Computed values

According to r2SCAN meta-GGA, Sc2RuAl4Ge2 in I4/mmm has an absorption of a small sphere in water (400 to 700 nm) of 13 μm²/μm³ and an absorption of a small sphere in water (700 to 1350 nm) of 6.5 μm²/μm³.

According to r2SCAN meta-GGA, Co4Ni in Immm has an absorption of a small sphere in water (400 to 700 nm) of 14 μm²/μm³ and an absorption of a small sphere in water (700 to 1350 nm) of 3.5 μm²/μm³.